Computed values

[r2SCAN] Ir₃Si₂ [P3̄m1]: formation enthalpy = -0.68 eV per atom
[PBEsol] RhCu₅ [P4/mmm]: density of states within about 0.2 eV of the Fermi energy = 0.677 states/eV per atom, orientationally averaged unscreened plasma frequency = 5.941 eV, in-plane Drude plasma frequency = 6.568 eV, ω_p ∥ c = 4.428 eV, bulk resistivity × MFP, directional mean = 8.180 10⁻¹⁶ Ω m², ab-plane ρ × λ = 6.746 10⁻¹⁶ Ω m²